Simulation summary

According to PET-OMAD-S+D3(BJ) (machine-learned potential), In2AlAs3 in P3m1, trigonal has a shear modulus (Hill average) of 27.37 GPa, a Young's modulus (Hill average) of 71.72 GPa, an elastic constant C11 of 105.3 GPa, an elastic constant C12 of 44.93 GPa, an elastic constant C13 of 37.56 GPa and an elastic constant C33 of 115.9 GPa. At the Tersoff (force field) level, GeSi11 in Pmm2, orthorhombic shows a bulk modulus of 96 GPa.